Computed values

Within r2SCAN, orthorhombic BaB₄S₇ (Pmn2₁, orthorhombic) is found to have a shear modulus μ of 54.3 GPa, a Young's modulus of elasticity of 129 GPa, a Poisson ratio (ν) of 0.19, a ρ of 3.35 g/cm^3, a bulk modulus B of 69.6 GPa and an A_U of 0.17.

KTlBr4 (Pnna) was studied in r2SCAN+rVV10, where its shear modulus μ equals 5.8 GPa, its Young's modulus of elasticity equals 15.2 GPa, its Poisson ratio (ν) equals 0.32, its ρ equals 4.46 g/cm^3, its bulk modulus B equals 14.0 GPa and its A_U equals 0.49.

Within r2SCAN, monoclinic strontium orthosilicate (P2₁/m, monoclinic) is found to have a shear modulus μ of 28.1 GPa, a Young's modulus of elasticity of 74.1 GPa, a Poisson ratio (ν) of 0.32, a ρ of 4.28 g/cm^3, a bulk modulus B of 63.7 GPa and an A_U of 1.4. When Sr2SiO4 (orthorhombic, Pnma) is measured, the density is 4.5 g/cm³ (298 K).

Within r2SCAN, monoclinic Ti₄Cu₃Zn₂ (C2/m, monoclinic) is found to have a shear modulus μ of 48.3 GPa, a Young's modulus of elasticity of 128 GPa, a Poisson ratio (ν) of 0.33, a ρ of 6.57 g/cm^3, a bulk modulus B of 125 GPa and an A_U of 2.5.

Within r2SCAN, monoclinic NaPr₂(SO₄)₂F₃ (C2/c, monoclinic) is found to have a shear modulus μ of 45.7 GPa, a Young's modulus of elasticity of 118 GPa, a Poisson ratio (ν) of 0.29, a ρ of 4.57 g/cm^3, a bulk modulus B of 92.2 GPa and an A_U of 0.21.

Within r2SCAN, La2Cu3AgGa4 (P-4m2) is found to have a shear modulus μ of 36.7 GPa, a Young's modulus of elasticity of 97.0 GPa, a Poisson ratio (ν) of 0.32, a ρ of 7.48 g/cm^3, a bulk modulus B of 90.6 GPa and an A_U of 0.77.

Within r2SCAN, TaNb2Co9 (R-3m) is found to have a shear modulus μ of 68.3 GPa, a Young's modulus of elasticity of 187 GPa, a Poisson ratio (ν) of 0.37, a ρ of 10.5 g/cm^3, a bulk modulus B of 243 GPa and an A_U of 4.2.

Within r2SCAN, hexagonal ErZnTl (P6₃/mmc, hexagonal) is found to have a shear modulus μ of 46.2 GPa, a Young's modulus of elasticity of 115 GPa, a Poisson ratio (ν) of 0.24, a ρ of 10.9 g/cm^3, a bulk modulus B of 71.4 GPa and an A_U of 0.25.

Within r2SCAN+rVV10, trigonal ZnN₂F₂ (P-3m1, trigonal) is found to have a shear modulus μ of 9.8 GPa, a Young's modulus of elasticity of 26.5 GPa, a Poisson ratio (ν) of 0.35, a ρ of 3.21 g/cm^3, a bulk modulus B of 21.1 GPa and an A_U of 16.

Within r2SCAN, trigonal ordered Hf₀.₇₅Zr₀.₂₅Sb₀.₅P₀.₅ (P3m1, trigonal) is found to have a shear modulus μ of 75.3 GPa, a Young's modulus of elasticity of 188 GPa, a Poisson ratio (ν) of 0.25, a ρ of 9.33 g/cm^3, a bulk modulus B of 126 GPa and an A_U of 0.74.

Within r2SCAN, tetragonal ZrCoRuSi₂ (I-4m2, tetragonal) is found to have a shear modulus μ of 104 GPa, a Young's modulus of elasticity of 267 GPa, a Poisson ratio (ν) of 0.28, a ρ of 7.07 g/cm^3, a bulk modulus B of 199 GPa and an A_U of 0.09.

Within r2SCAN, cubic ScTaRh₆ (Fm-3m, cubic) is found to have a shear modulus μ of 133 GPa, a Young's modulus of elasticity of 339 GPa, a Poisson ratio (ν) of 0.27, a ρ of 12 g/cm^3, a bulk modulus B of 246 GPa and an A_U of 0.49.